Calculations on α-PbO2 (+3.6% shear, axes [001] and [100]) with DFT (PBEsol) yield a strain energy of 2.688 meV/atom and a shear stress of 1.742 GPa. Calculations on rhombohedral Rb4 Se1 Te1 (space group R-3m) (-3.6% isotropic strain within the (11-20) plane) with DFT (PBEsol) yield a strain energy of 8.833 meV/atom and an average in-plane stress (σxx + σyy)/2 (tensile > 0) of -0.888 GPa. Calculations on monoclinic Al1 As1 Ga2 P2 (space group Cm) (-0.8% axial strain in the [100] direction) with DFT (PBEsol) yield a strain energy of 0.524 meV/atom and a tension-positive uniaxial stress of -0.997 GPa. With AM05, we obtain for orthorhombic C2 Hf1 Si1 (space group Pmc21) (-3.6% isotropic strain within the (001) plane) a strain energy of 33.71 meV/atom and an average in-plane stress (σxx + σyy)/2 (tensile > 0) of -10.87 GPa. Calculations on tetragonal Cu1 La2 Li1 O2 S2 (space group P-4m2) (+0.8% isotropic strain within the (100) plane) with SevenNet-0 (machine-learned potential) yield a strain energy of 0.951 meV/atom and an average in-plane stress (σxx + σyy)/2 (tensile > 0) of 1.094 GPa. With SevenNet-l3i5 (machine-learned potential), we obtain for trigonal cesium indium tungsten oxide CsInW2O8 (space group P-3m1) (-3% biaxial (10-10) strain at constant perpendicular cell length) a strain energy of 6.041 meV/atom and an average in-plane stress (σxx + σyy)/2 (tensile > 0) of -1.583 GPa. Calculations on ilmenite-type NaNbO3 (+1% isotropic strain within the (0001) plane) with DFT (r2SCAN) yield a strain energy of 2.360 meV/atom and an average in-plane stress (σxx + σyy)/2 (tensile > 0) of 2.920 GPa. Calculations on TaPd2Ni (space group P4/mmm) (-3.6% biaxial strain in the (001) plane, other dimensions held) with EAM (force field) (remark: doubtful: it relaxed to a cell whose proportions differ from the given one's by over 8%) yield a strain energy of 68.68 meV/atom and an average in-plane stress (σxx + σyy)/2 (tensile > 0) of -22.76 GPa. Calculations on monoclinic Al2 S1 Se2 (space group Cc) (+2% biaxial (010) strain at constant perpendicular cell length) with PET-MAD-S 1.6 (machine-learned potential) yield a strain energy of 4.915 meV/atom and an average in-plane stress (σxx + σyy)/2 (tensile > 0) of 1.553 GPa. Calculations on monoclinic ZrMo2O8 (space group C2/c) (-2.25% axial strain in the [001] direction) with DFT (PBEsol) yield a strain energy of 3.159 meV/atom and a tension-positive uniaxial stress of -3.498 GPa. With DFT (r2SCAN), we obtain for orthorhombic Be3 Cd1 S3 Se1 (space group Pmm2) (-1.5% axial strain in the [100] direction) a strain energy of 1.569 meV/atom and a tension-positive uniaxial stress of -1.938 GPa. Calculations on SbS (space group P-3m1) (+2.25% shear strain between [11-20] and [0001]) with r2SCAN+D3(BJ) yield a strain energy of 0.711 meV/atom and a shear stress of 0.412 GPa. With TM, we obtain for SrSiO3 (space group Pm-3m) (-1.5% uniaxial strain along [110]) a strain energy of 3.162 meV/atom and a tension-positive uniaxial stress of -6.389 GPa. With DFT (r2SCAN), we obtain for trigonal As1 Bi1 Ca1 O6 (space group P312) (-1% isotropic strain within the (11-20) plane) a strain energy of 1.420 meV/atom and an average in-plane stress (σxx + σyy)/2 (tensile > 0) of -1.755 GPa. Calculations on sphalerite-type CdSe (+3% axial strain in the [110] direction) with bond-order (force field) yield a strain energy of 4.118 meV/atom and a tension-positive uniaxial stress of 1.621 GPa. With MACE-MPA-0+D3(BJ) (machine-learned potential), we obtain for tetragonal Cu2HgI4 (+3% [001] uniaxial strain, lateral dimensions fixed) a strain energy of 2.122 meV/atom and a tension-positive uniaxial stress of 0.683 GPa. With SevenNet-0 (machine-learned potential), we obtain for luzonite-type InGa3N4 (+1% axial strain in the [110] direction) a strain energy of 0.775 meV/atom and a tension-positive uniaxial stress of 1.936 GPa. With SevenNet-l3i5 (machine-learned potential), we obtain for orthorhombic Ca-Zn-Ni compound Ca2ZnNi2 (space group Immm) (+1.6% biaxial (100) strain at constant perpendicular cell length) a strain energy of 3.716 meV/atom and an average in-plane stress (σxx + σyy)/2 (tensile > 0) of 1.830 GPa. With r2SCAN+rVV10, we obtain for trigonal Ge1 Hg1 S1 (space group P3m1) (-2.4% isotropic strain within the (0001) plane) a strain energy of 6.940 meV/atom and an average in-plane stress (σxx + σyy)/2 (tensile > 0) of -1.976 GPa. Calculations on monoclinic Ba6 S2 Se3 Te1 (space group C2/m) (-3% biaxial (001) strain at constant perpendicular cell length) with DFT (PBEsol) yield a strain energy of 21.34 meV/atom and an average in-plane stress (σxx + σyy)/2 (tensile > 0) of -3.514 GPa. With DFT (PBEsol), we obtain for trigonal O2 Se1 Y2 (space group P-3m1) (-1% axial strain in the [11-20] direction) a strain energy of 0.858 meV/atom and a tension-positive uniaxial stress of -1.550 GPa. With MACE-MPA-0 (machine-learned potential), we obtain for Cu3Au-type Pt3Sn (+1% isotropic strain within the (111) plane) a strain energy of 2.443 meV/atom and an average in-plane stress (σxx + σyy)/2 (tensile > 0) of 2.303 GPa. With DFT (r2SCAN), we obtain for CdMg3ZnS2Te3 (space group Cm) (-1.6% biaxial strain in the (001) plane) a strain energy of 2.829 meV/atom and an average in-plane stress (σxx + σyy)/2 (tensile > 0) of -1.008 GPa. With WC, we obtain for zinc-blende ZnTe (+1.5% shear, axes [001] and [110]) a strain energy of 0.620 meV/atom and a shear stress of 0.442 GPa. With DFT (PBEsol), we obtain for monoclinic Mg-Ag-Al compound MgAg2Al2 (space group C2/m) (+1.2% isotropic strain within the (001) plane) (remark: doubtful) a strain energy of 1.788 meV/atom. Calculations on Cs2RbRhCl6 (space group Fm-3m) (+3% shear strain between [110] and [001]) with PET-OMAD-S+D3(BJ) (machine-learned potential) yield a strain energy of 0.309 meV/atom and a shear stress of 0.119 GPa. Calculations on orthorhombic Al2 In3 P4 Sb1 (space group Imm2) (+1.6% [100] uniaxial strain, lateral dimensions fixed) with DFT (PBEsol) yield a strain energy of 2.339 meV/atom and a tension-positive uniaxial stress of 1.862 GPa. Calculations on monoclinic Ge3 Pb1 Si3 Sn1 (space group Pm) (-2% isotropic strain within the (001) plane) with PET-OMAD-S (machine-learned potential) yield a strain energy of 7.087 meV/atom and an average in-plane stress (σxx + σyy)/2 (tensile > 0) of -2.286 GPa. With DFT (r2SCAN), we obtain for trigonal Pb5 S4 Se2 Sn1 (space group P-3m1) (+1.2% isotropic strain within the (11-20) plane) a strain energy of 2.468 meV/atom and an average in-plane stress (σxx + σyy)/2 (tensile > 0) of 1.190 GPa. Calculations on tetragonal Mg5 S2 Te3 (space group I-4m2) (+5.4% shear, axes [110] and [001]) with BLYP yield a strain energy of 6.081 meV/atom and a shear stress of 1.186 GPa. With DFT (PBEsol), we obtain for GaAlB2N4 (space group Amm2) (+1.6% biaxial strain in the (001) plane) a strain energy of 5.846 meV/atom and an average in-plane stress (σxx + σyy)/2 (tensile > 0) of 7.176 GPa. With WC, we obtain for trigonal Ge1 Si3 (space group P3m1) (+2.4% isotropic strain within the (0001) plane) a strain energy of 15.20 meV/atom and an average in-plane stress (σxx + σyy)/2 (tensile > 0) of 4.720 GPa.